We ran DFT-PBEsol on ZnMn2TiO6 [R3] (biaxially strained by +0.75% in the (0001) plane) and found that its magnetic moment per atom is 0.2 μB per atom.
We ran DFT-r2SCAN on MnNi5 [Imm2] (remark: not the ground state) and found that its magnetic moment per atom is 0.4 μB per atom.
When Co4In3Ge [P4/mmm] (at 10 GPa) is calculated with DFT-r2SCAN, the magnetic moment per atom is 0.3 μB per atom.
When cubic Laves phase YCo2 (biaxially strained by -0.8% in the (111) plane) is calculated with DFT-PBEsol, the magnetic moment per atom is 0.5 μB per atom. As measured, unstrained YCo2 (amorphous) has a saturation moment per atom of 1.07 μB (approximate, moment per Co atom).
When FeCo8 [I4/mmm] (ε_[100] = -0.8%, uniaxial) is calculated with DFT-PBEsol, the magnetic moment per atom is 1.7 μB per atom.
When EuZnSbF [P4/nmm] is calculated with DFT-PBEsol, the magnetic moment per atom is 1.7 μB per atom.
When FeRuZn6 [Cmcm] (+2.25% shear deformation between [010] and [001]) is calculated with DFT-PBEsol, the magnetic moment per atom is 0.0 μB per atom.
We ran DFT (LDA) on Mo2CoGe [F-43m] (in the Fe2CoGe lattice) and found that its magnetic moment per atom is 0.0 μB per atom.